DFT results

Crystal & Theory & C–N bond length in the adsorbate [angstrom] & N–Si bond length in the adsorbate [angstrom] & Longest Si–Br bond in the adsorbed species [angstrom] \\
\hline
SiBr$_{3}$N(CH$_{3}$)$_{2}$ adsorbate on (021)-oriented C49 TiSi$_{2}$ terminated by its Si plane (lattice constants a < c < b) & rev-vdW-DF2 & 1.47 & 1.73 & 2.23 \\